Computed values

Sc4TiN4P (Cm), -4.5% biaxial strain in the (100) plane, other dimensions held by DFT (PBEsol) -> average distance from each atom to its closest neighbor 2.135 Å, shortest bond length from Sc to its first coordination sphere 2.078 Å, distance from scandium to the furthest atom in its first coordination sphere 2.430 Å
T1-phase sodium niobate (Cmcm), lattice fixed to that of AgNbO3 by DFT (PBEsol) -> average distance from each atom to its closest neighbor 2.080 Å, avg. 1NN shell distance (Na site) 2.610 Å
NbWS4 (Cm), under biaxial strain of +2% in the (100) plane, other dimensions fixed by r2SCAN+D3(BJ) -> average distance from each atom to its closest neighbor 2.430 Å, shortest bond length from S to its first coordination sphere 2.417 Å, distance from sulfur to the furthest atom in its first coordination sphere 2.496 Å
Fe3Ga3N4Cl4 (Imm2), +2.4% biaxial strain in the (001) plane, other dimensions held by DFT (PBEsol) -> average distance from each atom to its closest neighbor 2.060 Å, shortest bond length from N to its first coordination sphere 1.917 Å, distance from nitrogen to the furthest atom in its first coordination sphere 2.055 Å
lithium iron nitride (Li3FeN2) (Ibam), +2.4% strain along [010], no Poisson relaxation by DFT (PBEsol) -> average distance from each atom to its closest neighbor 1.985 Å, shortest bond length from N to its first coordination sphere 1.895 Å, distance from nitrogen to the furthest atom in its first coordination sphere 2.169 Å
TaSnSe4, two-dimensional (2D) nanosheet, biaxial in-plane strain ε = +2% by DFT (PBE) -> average distance from each atom to its closest neighbor 2.642 Å, separation of the outermost nuclei along the surface normal 3.064 Å, shortest bond length from Se to its first coordination sphere 2.595 Å, distance from selenium to the furthest atom in its first coordination sphere 2.850 Å
HfWCN (Pmn21), lattice fixed to that of NbWCN by DFT-LDA -> average distance from each atom to its closest neighbor 2.144 Å, mean Hf-site bond distance (CN = 6) 2.209 Å
SnSi5 (P3m1), lattice fixed to that of GeSi5 by DFT (PBE) -> average distance from each atom to its closest neighbor 2.338 Å, mean Sn-site bond distance (CN = 4) 2.487 Å
Rb2PtH6 (Fm-3m), lattice fixed to that of Cs2PtH6 by DFT (PBEsol) -> average distance from each atom to its closest neighbor 1.989 Å, mean Rb-site bond distance (CN = 12) 3.177 Å
GeBiInTe4, two-dimensional (2D) nanosheet, biaxial in-plane strain ε = -1% by DFT (PBE) -> average distance from each atom to its closest neighbor 2.985 Å, separation of the outermost nuclei along the surface normal 10.85 Å, shortest bond length from Ge to its first coordination sphere 2.999 Å, distance from germanium to the furthest atom in its first coordination sphere 2.999 Å
ScPb2PSe6 (Fm-3m), lattice fixed to that of ScPb2PS6 by DFT (PBEsol) -> average distance from each atom to its closest neighbor 2.485 Å, mean Se-site bond distance (CN = 2) 2.339 Å
ordered Cd0.5Hg0.5Te (R3m), +4.5% strain along [0001], no Poisson relaxation by DFT (PBEsol) -> average distance from each atom to its closest neighbor 2.845 Å, shortest bond length from Cd to its first coordination sphere 2.840 Å, distance from cadmium to the furthest atom in its first coordination sphere 2.877 Å